First-principles data

r2SCAN meta-GGA run on Al5 Mo1 Rh1 W1 (space group P4/mmm) finished: lattice constant a = 3.822 Å, lattice constant c = 8.110 Å
r2SCAN meta-GGA run on MnAu2Ga (space group Fm-3m) finished: lattice constant a = 6.407 Å